According to r2SCAN, Sc3PdPt2Ga3 in P-62m has a states at Fermi level with spin-orbit coupling of 0.51 per eV per atom. At the r2SCAN level, sodium protactinium hafnium sulfide (Na$_4$PaHf$_3$S$_8$) in R-3m, rhombohedral shows a states at Fermi level with spin-orbit coupling of 0.30 per eV per atom. At the r2SCAN level, CoAu2Sn6 in P21/c shows a states at Fermi level with spin-orbit coupling of 0.48 per eV per atom. According to r2SCAN+rVV10, the Ba-Mg-Ag-Bi compound BaMgAgBi$_2$ in I-4m2, tetragonal has a states at Fermi level with spin-orbit coupling of 0.31 per eV per atom. According to r2SCAN, lead lanthanum protactinium oxide (PbLaPaO$_2$) in I4mm, tetragonal has a states at Fermi level with spin-orbit coupling of 0.76 per eV per atom. According to r2SCAN, Hf5CuSb3 in P63/mcm has a states at Fermi level with spin-orbit coupling of 0.44 per eV per atom. According to r2SCAN, hafnium zirconium arsenide (Hf$_3$Zr$_2$As$_2$) in C2/m, monoclinic has a states at Fermi level with spin-orbit coupling of 0.73 per eV per atom. According to r2SCAN, the Nb-Co-Sn compound Nb$_6$CoSn$_2$ in P-62m, hexagonal has a states at Fermi level with spin-orbit coupling of 0.49 per eV per atom. At the r2SCAN level, the Sr-Mg-Sn compound SrMg$_2$Sn in P4/nmm, tetragonal shows a states at Fermi level with spin-orbit coupling of 0.20 per eV per atom. According to r2SCAN, Os$_4$BaSb$_{12}$ skutterudite has a states at Fermi level with spin-orbit coupling of 0.65 per eV per atom. According to r2SCAN+rVV10, ordered HgTe$_{0.75}$S$_{0.25}$ in R3m, rhombohedral has a states at Fermi level with spin-orbit coupling of 0.02 per eV per atom. According to r2SCAN, the Sc-Zr-Cu-Sn compound ScZrCu$_2$Sn$_2$ in P3m1, trigonal has a states at Fermi level with spin-orbit coupling of 0.43 per eV per atom.